First-principles data

an isolated pair of neutral As and Hf atoms, lowest electronic state found, the interaction energy over the bare nuclei's repulsion
functional: scalar-relativistic r2SCAN
remark: not checked against measurements; lacks spin-orbit coupling, which matters here
screening function φ(1.6 Å): 0.000516
screening function φ(1.8 Å): 9.82e-05
screening function φ(2 Å): -0.000123
screening function φ(2.2 Å): -0.000217

isolated system of one neutral gallium atom and one neutral ruthenium atom, lowest state found, V(r)/(Z_1Z_2e²/4πε_0r)
functional: scalar-relativistic r2SCAN
remark: not checked against measurements
screening function φ(0.3 Å): 0.131
screening function φ(0.35 Å): 0.103
screening function φ(0.4 Å): 0.0813
screening function φ(0.45 Å): 0.0659
screening function φ(0.5 Å): 0.0534
screening function φ(0.6 Å): 0.0334

isolated system of one neutral sodium atom and one neutral zirconium atom, lowest state found, V(r)/(Z_1Z_2e²/4πε_0r)
functional: scalar-relativistic r2SCAN
remark: not checked against measurements; r2SCAN's free Zr atom has a configuration that isn't the lowest in CCSD(T)
screening function φ(0.8 Å): 0.0233
screening function φ(0.9 Å): 0.0172
screening function φ(1 Å): 0.0131
screening function φ(1.1 Å): 0.00999
screening function φ(1.2 Å): 0.00751
screening function φ(1.3 Å): 0.00558

an isolated pair of neutral Cu and Rh atoms, lowest electronic state found, the interaction energy over the bare nuclei's repulsion
functional: scalar-relativistic r2SCAN
remark: not checked against measurements
screening function φ(0.3 Å): 0.132
screening function φ(0.35 Å): 0.103
screening function φ(0.4 Å): 0.0818
screening function φ(0.45 Å): 0.0660
screening function φ(0.5 Å): 0.0537
screening function φ(0.6 Å): 0.0336

an isolated pair of neutral F and Hg atoms, lowest electronic state found, the interaction energy over the bare nuclei's repulsion
functional: scalar-relativistic r2SCAN
remark: not checked against measurements
screening function φ(2 Å): -0.000323

isolated system of one neutral oxygen atom and one neutral fluorine atom, lowest state found, V(r)/(Z_1Z_2e²/4πε_0r)
functional: scalar-relativistic r2SCAN
remark: not checked against measurements
screening function φ(0.8 Å): 0.0177
screening function φ(0.9 Å): 0.00850
screening function φ(1 Å): 0.00290
screening function φ(1.1 Å): -0.000404
screening function φ(1.2 Å): -0.00224

isolated system of one neutral chromium atom and one neutral tellurium atom, lowest state found, V(r)/(Z_1Z_2e²/4πε_0r)
functional: scalar-relativistic r2SCAN
remark: not checked against measurements
screening function φ(0.7 Å): 0.0246
screening function φ(0.8 Å): 0.0176
screening function φ(0.9 Å): 0.0129
screening function φ(1 Å): 0.00948
screening function φ(1.1 Å): 0.00684
screening function φ(1.2 Å): 0.00489

isolated system of one neutral indium atom and one neutral tellurium atom, lowest state found, V(r)/(Z_1Z_2e²/4πε_0r)
functional: scalar-relativistic r2SCAN
remark: not checked against measurements
screening function φ(2.4 Å): -0.000163

isolated system of one neutral lithium atom and one neutral zirconium atom, lowest state found, V(r)/(Z_1Z_2e²/4πε_0r)
functional: scalar-relativistic r2SCAN
remark: not checked against measurements
screening function φ(0.1 Å): 0.480
screening function φ(0.125 Å): 0.415
screening function φ(0.15 Å): 0.360
screening function φ(0.2 Å): 0.279
screening function φ(0.25 Å): 0.225
screening function φ(0.3 Å): 0.187

isolated system of one neutral chlorine atom and one neutral zirconium atom, lowest state found, V(r)/(Z_1Z_2e²/4πε_0r)
functional: scalar-relativistic r2SCAN
remark: not checked against measurements; r2SCAN's free Zr atom has a configuration that isn't the lowest in CCSD(T)
screening function φ(0.9 Å): 0.0175
screening function φ(1 Å): 0.0125
screening function φ(1.1 Å): 0.00895
screening function φ(1.2 Å): 0.00640
screening function φ(1.3 Å): 0.00448
screening function φ(1.4 Å): 0.00300

isolated system of one neutral oxygen atom and one neutral rubidium atom, lowest state found, V(r)/(Z_1Z_2e²/4πε_0r)
functional: scalar-relativistic r2SCAN
remark: not checked against measurements
screening function φ(1 Å): 0.0102
screening function φ(1.1 Å): 0.00658
screening function φ(1.2 Å): 0.00420
screening function φ(1.3 Å): 0.00262
screening function φ(1.4 Å): 0.00153
screening function φ(1.5 Å): 0.000738

an isolated pair of neutral B and Fe atoms, lowest electronic state found, the interaction energy over the bare nuclei's repulsion
functional: scalar-relativistic r2SCAN
remark: not checked against measurements
screening function φ(0.35 Å): 0.142
screening function φ(0.4 Å): 0.115
screening function φ(0.45 Å): 0.0950
screening function φ(0.5 Å): 0.0780
screening function φ(0.6 Å): 0.0509
screening function φ(0.7 Å): 0.0324

isolated system of one neutral argon atom and one neutral nickel atom, lowest state found, V(r)/(Z_1Z_2e²/4πε_0r)
functional: scalar-relativistic r2SCAN
remark: not checked against measurements
screening function φ(0.5 Å): 0.0667
screening function φ(0.6 Å): 0.0436
screening function φ(0.7 Å): 0.0277
screening function φ(0.8 Å): 0.0182
screening function φ(0.9 Å): 0.0124
screening function φ(1 Å): 0.00865

isolated system of one neutral nitrogen atom and one neutral calcium atom, lowest state found, V(r)/(Z_1Z_2e²/4πε_0r)
functional: scalar-relativistic r2SCAN
remark: not checked against measurements; the basis may hold a barely bound electron too tightly
screening function φ(0.5 Å): 0.0949

isolated system of one neutral carbon atom and one neutral nickel atom, lowest state found, V(r)/(Z_1Z_2e²/4πε_0r)
functional: scalar-relativistic r2SCAN
remark: not checked against measurements
screening function φ(0.8 Å): 0.0167
screening function φ(0.9 Å): 0.0101
screening function φ(1 Å): 0.00582
screening function φ(1.1 Å): 0.00281
screening function φ(1.2 Å): 0.000679
screening function φ(1.3 Å): -0.000821

an isolated pair of neutral La and Pt atoms, lowest electronic state found, the interaction energy over the bare nuclei's repulsion
functional: scalar-relativistic r2SCAN
remark: not checked against measurements; r2SCAN's free La atom has a configuration that isn't the lowest in ωB97M-V; lacks spin-orbit coupling, which matters here
screening function φ(2 Å): -0.000143
screening function φ(2.2 Å): -0.000211

isolated system of one neutral helium atom and one neutral argon atom, lowest state found, V(r)/(Z_1Z_2e²/4πε_0r)
functional: scalar-relativistic r2SCAN
remark: this method missed its lab check on noble gases' repulsion below 80 eV
screening function φ(2 Å): 0.00248
screening function φ(2.2 Å): 0.00127
screening function φ(2.4 Å): 0.000633
screening function φ(2.6 Å): 0.000309
screening function φ(2.8 Å): 0.000149

isolated system of one neutral gallium atom and one neutral rubidium atom, lowest state found, V(r)/(Z_1Z_2e²/4πε_0r)
functional: scalar-relativistic r2SCAN
remark: not checked against measurements
screening function φ(0.25 Å): 0.176
screening function φ(0.3 Å): 0.136
screening function φ(0.35 Å): 0.106
screening function φ(0.4 Å): 0.0847
screening function φ(0.45 Å): 0.0680
screening function φ(0.5 Å): 0.0553

isolated system of one neutral aluminum atom and one neutral rubidium atom, lowest state found, V(r)/(Z_1Z_2e²/4πε_0r)
functional: scalar-relativistic r2SCAN
remark: not checked against measurements
screening function φ(0.2 Å): 0.263
screening function φ(0.25 Å): 0.205
screening function φ(0.3 Å): 0.160
screening function φ(0.35 Å): 0.128
screening function φ(0.4 Å): 0.104
screening function φ(0.45 Å): 0.0867

isolated system of one neutral argon atom and one neutral niobium atom, lowest state found, V(r)/(Z_1Z_2e²/4πε_0r)
functional: scalar-relativistic r2SCAN
remark: not checked against measurements
screening function φ(2 Å): 0.000425
screening function φ(2.2 Å): 0.000167
screening function φ(2.4 Å): 5.1e-05
screening function φ(2.6 Å): 5.41e-06
screening function φ(2.8 Å): -9.23e-06

isolated system of one neutral germanium atom and one neutral arsenic atom, lowest state found, V(r)/(Z_1Z_2e²/4πε_0r)
functional: scalar-relativistic r2SCAN
remark: not checked against measurements
screening function φ(0.6 Å): 0.0369
screening function φ(0.7 Å): 0.0250
screening function φ(0.8 Å): 0.0160
screening function φ(0.9 Å): 0.0105
screening function φ(1 Å): 0.00712
screening function φ(1.1 Å): 0.00489

an isolated pair of neutral Cl and As atoms, lowest electronic state found, the interaction energy over the bare nuclei's repulsion
functional: scalar-relativistic r2SCAN
remark: not checked against measurements
screening function φ(1.8 Å): -0.000365
screening function φ(2 Å): -0.000770

isolated system of one neutral tin atom and one neutral antimony atom, lowest state found, V(r)/(Z_1Z_2e²/4πε_0r)
functional: scalar-relativistic r2SCAN
remark: not checked against measurements
screening function φ(1.4 Å): 0.00194
screening function φ(1.5 Å): 0.00136
screening function φ(1.6 Å): 0.000935
screening function φ(1.8 Å): 0.000389
screening function φ(2 Å): 8.94e-05
screening function φ(2.2 Å): -6.62e-05

isolated system of one neutral oxygen atom and one neutral sulfur atom, lowest state found, V(r)/(Z_1Z_2e²/4πε_0r)
functional: scalar-relativistic r2SCAN
remark: not checked against measurements
screening function φ(0.35 Å): 0.164
screening function φ(0.4 Å): 0.133
screening function φ(0.45 Å): 0.111
screening function φ(0.5 Å): 0.0935
screening function φ(0.6 Å): 0.0693
screening function φ(0.7 Å): 0.0469